Calculated properties

1. Co/Si-terminated CoSi(100): SiIOC(CH3)(CHC(CH3)(O))* -> acac* + SiI*, acac: acetylacetonate: rev-vdW-DF2 (remark: this method missed its lab check; close to its periodic image, so may depend on the cell's size; the saddle has no imaginary mode on a rigid slab; the barrier may be too low, as DFT didn't follow the whole path) forward activation barrier from the adsorbed reactant 0.92 eV
2. extra gallium atom in a bond-switched, ordinary-density glassy SiO2 model, defect charge +1, EF at mid-gap, mean over cells (lowest-energy site in each): DFT-r2SCAN (remark: not checked against measurements; the glass is a bond-switching model) solution energy relative to bulk Ga 1.00 eV, formation energy with μ_Ga set to the energy of an isolated Ga atom -1.84 eV
3. amorphous Ga-Zn mixed oxide with a molar Ga-to-Zn ratio of 1:2, O atom (bonded to 1 Ga and 2 Zn; 3.64 Å from the defect) at interstitial H (charge +1; as a hydroxyl; nearest metals Ga at 2.4 Å, Zn at 2.5 Å, Zn at 2.6 Å, Ga at 2.8 Å and Zn at 3.1 Å): HSE06 on r2SCAN geometries (remark: such values missed their lab check; a learned potential made the glass) ¹⁷O C_Q 4.73 MHz
4. hydrolysis of the Si–O bond of Si(CH3)2(OH)-OSi(OH)3 (a low-k organosilicate cluster model) in aqueous solution, 3 additional explicit water molecules, pure water, associative mechanism: PBE0-D3(BJ)/SMD//B3LYP-D4 (remark: this method missed its lab check) maximum Gibbs energy rise from the reactants or any minimum to a later transition state at 25 °C 129.1 kJ/mol, log10 of the Eyring rate constant per bond (s⁻¹) in pure water at 25 °C -9.8
5. 0.25 ML O(hcp)/Ru(0001)-(2×2), surface Ru atom (bonded to H and 9 Ru, and to Si of the adsorbate; 1.1 Å below the adsorbate-free surface's top heavy atom; one of 3 alike) beside reacted trisilylamine (split into H4NSi3 (on O and Ru) and 5 × H (on Ru)), coverage = 0.99/nm2: PBEsol ΔSCF on r2SCAN+rVV10 geometries (remark: its lab check passed, but had no case like this; other products may be lower) EB(Ru 3d5/2) (EF = 0, calibrated to one experimental line) 279.73 eV, ΔBE(Ru 3d5/2) vs. the substrate peak -0.26 eV
6. amorphous SiO2 surface with an OH density of 4.1 nm⁻², reaction O-H* + TiBr4 → O-TiBr3* + HBr, cell footprint 1.45 nm²: optB88-vdW//r2SCAN+rVV10 (remark: r2SCAN+rVV10 missed its lab check on barriers; a higher saddle may lie on the way; a lower path may exist; one patch of a glass that a learned potential made; the adsorbed and transition states count from slightly different forms of the surface; the slab has a lower form) ΔE‡ (from the adsorbed state) 0.52 eV
7. gas-phase reaction PCl5 → PCl4 + Cl: ωB97M(2)//PBE0-D3(BJ) BDE at 298 K 234.8 kJ/mol
8. reaction MoCpN* → MoN* + (Cp)* on Mo(110): rev-vdW-DF2 length of the breaking Mo-C bond in the transition state 3.71 Å, rigid-slab imaginary frequency at the first-order saddle point, given as a positive number 76 cm^-1, net charge on the adsorbate at the saddle point (Bader partitioning) -1.85 e, ΔZPE‡ (forward) 0.00 eV
9. tetragonal ZrO2:Gd,Ta (P42/nmc, 6.25% Gd and 6.25% Ta relative to all cations), zero stress, one Zr28Gd2Ta2O64 special quasirandom structure (SQS): r2SCAN+rVV10 (remark: not checked against measurements) bulk modulus (Voigt–Reuss–Hill average) 185 GPa, shear modulus G (VRH) 66 GPa
10. amorphous phase of InGaZnO4 (270 K/ps quench), Ga atom (bonded to 6 O at 1.89 to 2.16 Å), defect-free quenched configuration #8: DFT-r2SCAN (remark: such values missed their lab check; a learned potential made the glass) nuclear quadrupole coupling constant C_Q of ⁷¹Ga -7.2 MHz, asymmetry ηQ of the quadrupole coupling tensor 0.27
11. amorphous HfO2 surface with an OH density of 6.7 nm⁻², reaction O-H* + Zr(NMe2)4 → O-Zr(NMe2)3* + HNMe2 (Zr(NMe2)4 = tetrakis(dimethylamido)zirconium), in-plane cell area 1.19 nm², pressure of the gas 10 Pa: transition-state theory on ωB97M-V//r2SCAN+rVV10 (remark: r2SCAN+rVV10 missed its lab check on sticking probabilities; an upper limit; no saddle was found; one patch of a glass that a learned potential made; with estimated vibrations) base-10 logarithm of the reactive sticking coefficient, 250 °C 0.0
12. H loss from CH2N* to give HCN* and H* on the Si-terminated (210) facet of HfSi (axis convention b < c < a): RPBE//rev-vdW-DF2 forward activation barrier from the adsorbed reactant 1.21 eV